Calculated properties

AM05 run on W2Co [I4/mcm] finished: calculated band gap = 0.00 eV